Computed values

| crystal | symmetry | system | functional | remark | surface energy per unit area [J m⁻²] |
|---|---|---|---|---|---|
| orthorhombic yttrium monoaluminate(001) surface | - | 5.2 Å film | BEEF-vdW | doubtful: it includes the strain energy of another functional's geometry | 1.46 |
| NbRhPtCu | I-4m2 | (100) surface, 5.9 Å film | PET-MAD-S 1.6 (machine-learned potential) | - | 2.57 |
| CaPt$_{2}$AlSi (calcium platinum aluminum silicide) | P4/nmm | (100) face, 12.4 Å film | PET-OMat-S (machine-learned potential) | - | 0.99 |
| HT-TiPtGe | Pnma | (010) surface, 3.9 Å film | DFT (LDA) | doubtful: it includes the strain energy of another functional's geometry | 1.98 |
| Mg2NiSi | P63/mmc | (11-20) surface, 8.2 Å film | DFT-HSE06 | doubtful: it includes the strain energy of another functional's geometry | 1.13 |
| Sc$_{5}$Fe intermetallic | C2/m | (100) face, 15.3 Å film | PET-OMat-S (machine-learned potential) | - | 0.78 |
| PtPdTe$_{2}$Se$_{2}$(010) surface | Pc | 13.0 Å film | DFT-r2SCAN | - | 0.28 |
| MnCoGe | P63/mmc | (11-20) surface, 6.0 Å film | DFT-PBEsol | - | 1.99 |
| V$_{2}$FePt$_{3}$ intermetallic | Cmmm | (010) face, 5.7 Å film | DFT-r2SCAN | not the ground state | 2.68 |
| Ga5PAs2Sb2 | I-4m2 | (100) surface, 8.2 Å film | r²SCAN+SOC | doubtful: it includes the strain energy of another functional's geometry | 0.62 |
| chromium gallium carbide (Cr$_{2}$GaC) | R3m | (11-20) face, 7.1 Å film | PET-OMat-S (machine-learned potential) | - | 2.32 |
| Nb$_{4}$B$_{2}$SnS(11-20) surface | P-6m2 | 4.9 Å film | DFT-r2SCAN | - | 2.43 |
| Ir$_{3}$PtGa$_{4}$ intermetallic | P4/mmm | (110) face, 8.2 Å film | DFT-HSE06 | doubtful: it includes the strain energy of another functional's geometry | 1.67 |
| Sc3AuIn2 | P4/mmm | (110) surface, 9.4 Å film | DFT-PBEsol | - | 1.17 |
| ordered Ba$_{0.8}$Ca$_{0.2}$Te(11-20) surface | R-3m | 9.6 Å film | DFT-r2SCAN | - | 0.54 |
| Ti2AlN | P63/mmc | (10-10) surface, 10.3 Å film | MACE-MPA-0 (machine-learned potential) | - | 2.46 |
| Fe$_{5}$O$_{8}$ (iron oxide) | C2/m | (110) face, 9.5 Å film | r²SCAN+rVV10 | doubtful: it includes the strain energy of another functional's geometry | 1.12 |
| SrGaAlSe4 | P4/nbm | (100)-oriented surface, 15.3 Å thin film | r²SCAN+D3(BJ)-ATM | - | 0.36 |
| Rb$_{2}$TlBr$_{3}$ (rubidium thallium bromide) | Immm | (100) face, 9.5 Å film | DFT-HSE06 | - | 0.16 |
| MgLaAu2Zn2 | P-3m1 | (11-20)-oriented surface, 6.7 Å thin film | DFT-r2SCAN | - | 1.11 |
| In$_{2}$GaAsSb$_{2}$(100) surface | I-4m2 | 8.8 Å film | DFT-PBEsol | - | 0.49 |
| MgScS$_{2}$ (magnesium scandium sulfide) | R-3m | (11-20) face, 7.2 Å film | WC | doubtful: it includes the strain energy of another functional's geometry | 1.15 |
| Fe$_{3}$Co intermetallic | P4/nmm | (100) face, 4.2 Å film | DFT-r2SCAN | - | 2.84 |
| FrCdP | P4/nmm | (100) surface, 6.7 Å film | PET-MAD-S 1.6+D3(BJ) (machine-learned potential) | - | 0.51 |
| MgPtPd$_{4}$ intermetallic | Cmmm | (010) face, 17.4 Å film | DFT-r2SCAN | - | 1.66 |
| YScAs (yttrium scandium arsenide) | P4/nmm | (101) face, 10.8 Å film | PET-MAD-S 1.6 (machine-learned potential) | - | 1.56 |
| Ta$_{2}$Nb$_{9}$ intermetallic | C2/m | (001) face, 12.4 Å film | PET-OMat-S (machine-learned potential) | - | 2.36 |
| Cu$_{5}$In intermetallic | P-62m | (10-10) face, 4.0 Å film | DFT-PBEsol | - | 1.72 |
| LaBiO$_{2}$Se(010) surface | P2$_{1}$/m | 4.1 Å film | SevenNet-l3i5 (machine-learned potential) | - | 0.46 |
| monoclinic lanthanum orthotantalate(001) surface | P2$_{1}$/c | 7.6 Å film | DFT-PBEsol | - | 0.92 |
| Ca$_{3}$FeN$_{3}$ (calcium iron nitride) | Cmcm | (010) face, 9.9 Å film | DFT-HSE06 | doubtful: it includes the strain energy of another functional's geometry | 0.69 |
| SrMgLaIn intermetallic | P4mm | (110) face, 11.1 Å film | r²SCAN+SOC | doubtful: it includes the strain energy of another functional's geometry | 0.65 |